{"compound": "the gas-phase reaction Mo(CO)5 + B(OH)(OSiH3)2 → MoH(OB(OSiH3)2)(CO)5", "system": "second reactant: a molecular model of boron's hydroxyl; surface modeled: silica", "method": "transition-state theory with Eckart tunneling on PW6B95-D3(BJ)//ωB97X-D3(BJ)", "remark": "not checked against measurements", "log10 of the high-pressure-limit rate constant (cm³ molecule⁻¹ s⁻¹) at 100 °C": -27.3, "log10 of the high-pressure-limit rate constant (cm³ molecule⁻¹ s⁻¹) at 200 °C": -24.8, "log10 of the high-pressure-limit rate constant (cm³ molecule⁻¹ s⁻¹) at 300 °C": -23.2, "log10 of the high-pressure-limit rate constant (cm³ molecule⁻¹ s⁻¹) at 400 °C": -22.0}
{"compound": "cubic Y2O3", "space_group": "Ia-3", "system": "N on O's site, charge +3, spin 1, about C1 symmetry, nucleus: Y with 6 O at 2.13 to 2.63 Å, 3.39 Å from the atom with the most spin", "method": "r²SCAN on HSE06 geometries", "remark": "this charge is never the stable one; the isotropic part lacks core polarization", "isotropic HFCC of ⁸⁹Y [MHz]": -2.65, "⁸⁹Y dipolar hyperfine coupling constant T (A∥ = A_iso + 2T) [MHz]": -0.60}
{"compound": "gaseous BH2F", "system": "name: fluoroborane", "method": "binary-encounter-Bethe (BEB) theory on Hartree-Fock orbitals with an ωB97M-V threshold", "remark": "not checked against measurements", "electron-impact ionisation rate coefficient for Maxwellian electrons at kT = 2 eV [m³/s]": 2.4e-17, "electron-impact ionisation rate coefficient for Maxwellian electrons at kT = 3 eV [m³/s]": 2.8e-16, "electron-impact ionisation rate coefficient for Maxwellian electrons at kT = 5 eV [m³/s]": 2.5e-15, "electron-impact ionisation rate coefficient for Maxwellian electrons at kT = 10 eV [m³/s]": 1.7e-14}
{"compound": "β-N4Si3", "system": "La dopant on a Si site, q = -1, La displaced from the lattice site on relaxation, similar to a vacancy–interstitial complex", "method": "HSE06 (partly with r²SCAN force constants) + T-matrix", "remark": "not checked against measurements; the defect's scattering is probably a little low; a weak resonance can come from the cell's size; this method makes the pure crystal's conductivity far too high", "ν_res for phonon scattering [THz]": 2.4}
{"compound": "H interstitial in amorphous In-Ga-Zn-O (In:Ga:Zn = 5:1:3)", "system": "model 1 (168 atoms/cell)", "method": "HISS", "remark": "a learned potential made the glass; not checked against measurements", "charge transition level ε(+1/-1) below the CBM using the lowest-energy site of each charge state (-1 state restricted to the hydride) [eV]": -0.64, "(+1/-1) charge transition level below the conduction band minimum, between the most stable site of each charge state [eV]": -0.64}
{"compound": "elementary step CHCHCCHC* + * → CCHCCHC* + H* on Ni(111)", "method": "optB88-vdW//rev-vdW-DF2", "remark": "the same calculation in rev-vdW-DF2 missed its lab check", "barrier height from the adsorbed reactant to the transition state [eV]": 0.81}
{"compound": "gaseous MoCpH(CO)", "system": "name: carbonyl(cyclopentadienyl)hydridomolybdenum", "method": "B2GP-PLYP-D3(BJ)//ωB97X-D3(BJ)", "triplet energy relative to the singlet (without ZPE) [eV]": 0.32, "E_el(S = 2) − E_el(S = 0) [eV]": 0.47}
{"compound": "Mo", "space_group": "Im-3m", "system": "free-standing 0.94 nm diameter [111] nanowire, temperature 300 K, axial current flow, 12 atoms in the 1D unit cell", "method": "r2SCAN meta-GGA", "remark": "not checked against measurements; magnetic here, unlike the bulk, perhaps spuriously; functionals differ widely on its moments; another spin state competes; the k-mesh may miscount a channel", "ballistic electrical conductance for a chemical potential shift of -0.2 eV [G₀]": 10.8, "ballistic electrical conductance for a chemical potential shift of -0.1 eV [G₀]": 11.1, "ballistic electrical conductance for a chemical potential shift of +0.1 eV [G₀]": 10.8, "ballistic electrical conductance for a chemical potential shift of +0.2 eV [G₀]": 13.8}
{"compound": "amorphous oxide with a metal composition of In:Ga:Zn = 1:4:1", "system": "Ga atom (bonded to 4 O; 3.90 Å from the defect) (the higher in coupling of 2 such) at an O vacancy holding one H (charge -1; as H on metal; the missing O was bonded to 3 Ga; nearest metals Ga at 1.5 Å, Ga at 1.6 Å, Ga at 2.1 Å, Ga at 2.7 Å and Ga at 3.4 Å)", "method": "LAK on r²SCAN geometries", "remark": "such values missed their lab check; a learned potential made the glass; metals trap two of the electrons, and in HSE06 such forms are almost never as stable as charge +1", "⁷¹Ga quadrupolar coupling constant C_Q [MHz]": 23.2}
{"compound": "BCLuNi", "space_group": "P4/nmm", "system": "after r2SCAN structural relaxation", "method": "r2SCAN meta-GGA", "mean Fermi velocity v_F [×10⁵ m/s]": 6.00}
{"compound": "Ir atom dissolved interstitially in amorphous Ni50Zr50", "system": "atom relaxed after insertion at the largest voids, unweighted mean over sites", "method": "PBEsol on r²SCAN geometries", "remark": "not checked against measurements; a learned potential made the glass", "solution energy referenced to bulk Ir [eV]": -1.04, "E_sol(TS) of the lowest-barrier hop, ref. bulk Ir [eV]": -0.08}
{"compound": "aqueous Ga(OH)2(H2O)-AsH2 + OH⁻ reaction (Ga–As cleavage, GaAs cluster model)", "system": "reactants plus 4 explicit H2O, etchant conc. 1 M, hydrolysis route", "method": "ωB97M-V/SMD//B3LYP-D4", "remark": "this method missed its lab check; includes the metal's uptake of water; the metal may hold too few waters", "G_rel of the reactant complex (RC) at 25 °C, with the infinitely separated reactants set to zero [kJ/mol]": -50.4, "Gibbs energy of the intermediate relative to the separated reactants (with the bond broken and no new group other than water on the metal, 25 °C) [kJ/mol]": 21.0, "ΔG(separated reactants → TS2) at 25 °C (H transfer) [kJ/mol]": 25.5, "G_rel of the product complex (25 °C, reference: infinitely separated reactants) [kJ/mol]": -47.3}
{"compound": "clean Co(0001)", "system": "ordered monolayer of the carboxylic acid C5H10O2 (R-COOH → RCOO* + ½ H2, R = butyl), 3.81 molecules per square nanometre, with 1 in the computational cell", "method": "optB88-vdW on rev-vdW-DF2 geometries", "remark": "not checked against measurements; noisy by about 0.05 eV", "work function of the unfunctionalized surface [eV]": 5.23}
{"compound": "a-Al2O3 with a surface OH coverage of 7.2 per nm²", "system": "reaction [C2H5S]* + Mo(CO)6 → [C2H5S]Mo(CO)5* + CO at a full inhibitor layer of ethanethiol (bound by EtSH + OH* → C2H5S* + H2O; 4.5 per nm²), 1.11 nm² supercell", "method": "HSE06-D3(BJ)//r²SCAN+rVV10", "remark": "not checked against measurements; one patch of a glass that a learned potential made; the slab has a lower form", "transition-state energy relative to the separated reactants [eV]": 0.69, "reaction barrier from the adsorbed state [eV]": 1.23, "reaction energy to the adsorbed products, relative to the separated reactants [eV]": 0.16, "overall reaction energy, separated reactants to separated products [eV]": 0.17}
{"compound": "outdiffusion of atomic oxygen at the nickel/silicon-terminated NiSi(111) surface", "system": "axes b < a < c, the most weakly bound atom of an adsorbed layer of 5.2 O atoms/nm² (4 per cell), with the others left on the surface, from its most stable site up to 2.15 Å deep to that on the surface", "method": "BEEF-vdW + harmonic transition-state theory on rescaled rev-vdW-DF2 geometries and vibrations", "remark": "not checked against measurements; the layer reconstructs the surface, and other reconstructions may be lower; rough, as the saddle is mainly a motion of other atoms; the saddle leads to a state with a displaced host atom", "base-10 logarithm of the rate constant in s⁻¹ at 200 °C": 8.7, "base-10 logarithm of the rate constant in s⁻¹ at 300 °C": 9.5, "base-10 logarithm of the rate constant in s⁻¹ at 400 °C": 10.1}
{"compound": "transition state of the gas-phase reaction Al(CH3CH(CH3)O)(CH3)2 + SiH(OSiH3)3 → Al(Si(OSiH3)3)(CH3CH(CH3)O)(CH3) + CH4", "system": "singlet path; second reactant: a molecular model of a hydride; surface modeled: silica", "method": "ωB97X-D3(BJ)", "remark": "another of the model's groups binds in the highest saddle, which may lie too low", "forming H–C bond length [Å]": 1.36, "Mayer bond index for the forming H-C bond": 0.41}
{"compound": "polar Pca2₁ phase of HfO2 with 3.12 cat.% Mg and compensating vacancies on 1.56% of O sites", "system": "(001) growth plane, +2% biaxial strain, disorder represented by a single quasi-random Hf31MgO63 supercell", "method": "r2SCAN meta-GGA", "remark": "not checked against measurements", "lattice constant a [Å]": 5.344, "lattice parameter b [Å]": 5.128, "unit-cell edge c [Å]": 5.017}
{"compound": "NZr", "space_group": "Fm-3m", "system": "dissolved Ni, element-rich limits at μ_i = μ_i(pure element) or where a vacancy formation energy reaches zero, other compounds neglected", "method": "optB86b-vdW on r²SCAN geometries", "remark": "not checked against measurements", "equilibrium E_a for interstitial diffusion from the ground-state site, Zr-rich [eV]": 4.93, "equilibrium E_a for interstitial diffusion from the ground-state site, N-rich [eV]": 5.51}
{"compound": "a-SiO2 with a surface OH coverage of 4.1 per nm²", "system": "1-hexyne adsorbed, cell footprint 1.45 nm², gas pressure set to 10 Pa", "method": "transition-state theory on optB88-vdW//r²SCAN+rVV10", "remark": "not checked against measurements; one patch of a glass that a learned potential made; the slab has a lower form", "base-10 logarithm of the equilibrium fractional coverage of the intact adsorbate at 250 °C, without reactions": -2.9}
{"compound": "two-atom system of uncharged Ir and Au in free space", "system": "lowest-energy state found, with respect to the isolated atoms", "method": "scalar-relativistic LDA", "remark": "not checked against measurements; lacks spin-orbit coupling, which matters here", "interaction potential at an internuclear distance of 2 Å [eV]": -0.939, "interaction potential at an internuclear distance of 2.2 Å [eV]": -2.897, "interaction potential at an internuclear distance of 2.4 Å [eV]": -3.304}
{"compound": "gas-phase dissociative ionization e⁻ + Ta(iPr)Cl4 → TaCl4 + iPr⁺ + 2 e⁻", "method": "ωB97M-V//ωB97X-D3(BJ)", "remark": "not checked against measurements", "0 K thermochemical threshold energy [eV]": 9.26}
{"compound": "clean W(110)", "system": "reaction Hf(OtBu)4 → C16H35HfO4* + H* (by C-H scission; Hf(OtBu)4 = tetrakis(tert-butoxo)hafnium) at a full inhibitor layer of butanethiol (bound by BuSH → C4H9* + S* + ½ H2; 2.7 per nm²), less one molecule per cell,, 1.48 nm² supercell", "method": "r²SCAN+rVV10", "reacting C-H distance at the transition state [Å]": 1.53, "reacting H-W distance at the transition state [Å]": 1.83, "reacting C-W distance at the transition state [Å]": 2.42}
{"compound": "gas-phase reaction WF6 + Si(OCH3)(OSiH3)3 → W(OSi(OSiH3)3)F5 + CH3F", "system": "second reactant: a molecular model of a methoxy group; surface modeled: silica", "method": "PW6B95-D3(BJ)//ωB97X-D3(BJ)", "remark": "not checked against measurements", "H(products) − H(reactants) at 298 K [kJ/mol]": -26.9}
{"compound": "the reaction Hdmap* → dmap* + H* on Ni-terminated δ-Ni2Si(100) (axes b < a < c)", "system": "Hdmap: 1-dimethylamino-2-propanol, dmap: 1-dimethylamino-2-propoxide", "method": "rev-vdW-DF2", "remark": "this method missed its lab check", "barrier height from the adsorbed reactant to the transition state [eV]": 0.88, "transition-state energy referenced to the vapor-phase reactant [eV]": -0.91}
{"compound": "the gas-phase reaction Al(N(CH3)2)2F → Al(N(CH3)2)(CH3N)F + CH3", "method": "RPBE//PBE0-D3(BJ)", "remark": "not checked against measurements", "298 K enthalpy of reaction [kJ/mol]": 315.1}
{"compound": "gas-phase reaction Co(acnac)3 → Co(acnac)2 + acnac", "system": "acnac: 4-methylamino-3-penten-2-onato", "method": "a collision-limit estimate on PBE0-D3(BJ)", "remark": "not checked against measurements; the functionals disagree widely; a ground state's spin is unsure", "upper limit of log10 k∞ (k∞ in s⁻¹) at 200 °C": 8.0, "upper limit of log10 k∞ (k∞ in s⁻¹) at 300 °C": 10.7, "upper limit of log10 k∞ (k∞ in s⁻¹) at 400 °C": 12.7}
{"compound": "amorphous InGaZnO4 of low density (4.75 g/cm³)", "system": "O atom (bonded to 1 In, 1 Ga and 1 Zn; 3.98 Å from the defect) at interstitial H (charge +1; as a hydroxyl; nearest metals Zn at 2.4 Å, In at 2.5 Å, Zn at 2.6 Å, Ga at 3.3 Å and Ga at 3.7 Å)", "method": "LAK on r²SCAN geometries", "remark": "such values missed their lab check; a learned potential made the glass", "C_Q(¹⁷O) [MHz]": 3.19}
{"compound": "amorphous oxide with a metal composition of In:Ga:Zn = 4:1:1", "system": "In atom (bonded to 5 O; 3.26 Å from the defect) at interstitial H (charge -1; as a hydroxyl; nearest metals In at 2.4 Å, In at 2.4 Å, In at 2.5 Å, In at 2.9 Å and Ga at 3.0 Å)", "method": "r2SCAN meta-GGA", "remark": "not checked against measurements; a learned potential made the glass; metals trap two of the electrons, and in HSE06 such forms are almost never as stable as charge +1; includes a lasting rearrangement of the glass; without the cell's charged background, about 0.2 eV higher per unit of positive charge; with the core hole its sign may differ", "initial-state In 1s core-level binding energy shift relative to the In average in the defect-free film [eV]": 0.09, "initial-state indium 1s core-electron binding energy minus that of the same atom without the defect [eV]": -0.04}
{"compound": "bare NiAl(110)", "system": "C atom (in a molecule with no bond to the surface; bonded to H, 2 C and Ru; one of 8 alike) of intact adsorbed Ru(EtCp)2, coverage 1.08 per nm²", "method": "r²SCAN ΔSCF on r²SCAN+rVV10 geometries", "remark": "its lab check passed, but had no case like this; the hole is probably overscreened in this small cell", "binding energy of the C 1s photoemission line (zero at the Fermi level, calibrated using one measured line) [eV]": 284.20}
{"compound": "gaseous SnMe3Et", "system": "name: ethyltrimethyltin", "method": "ωB97X-D3(BJ)", "Hirshfeld partial charge on tin [e]": 0.51, "Hirshfeld charge q(CH3) of each methyl ligand [e]": -0.13, "Hirshfeld (stockholder) charge of the coordinated ethyl group [e]": -0.12}
{"compound": "CH2CNH adsorbed on Si-terminated CoSi2(111)", "method": "detailed balance with unit sticking on r²SCAN+rVV10//rev-vdW-DF2", "remark": "the same calculation in rev-vdW-DF2 missed its lab check on binding energies", "base-10 logarithm of the desorption rate constant in s⁻¹ at 200 °C": -8.0, "base-10 logarithm of the desorption rate constant in s⁻¹ at 300 °C": -3.4, "base-10 logarithm of the desorption rate constant in s⁻¹ at 400 °C": -0.1}
{"compound": "Si(100)(2×1) with 0.5 ML NH2 and 0.5 ML H paired on each dimer, with NH2 confined to one side of the row", "system": "surface Si atom (bonded to H and 2 Si, and to O of the adsorbate; 1.6 Å below the adsorbate-free surface's top heavy atom) beside reacted MoO2Cl2 (split into Cl2MoO (on N) and O (on Si)), surface coverage 0.85 nm⁻²", "method": "r²SCAN on r²SCAN+rVV10 geometries", "remark": "other products may be lower", "ground-state Bader charge of Si [e]": 1.46, "net Bader charge of the core-ionized silicon atom, core-hole charge included [e]": 0.45}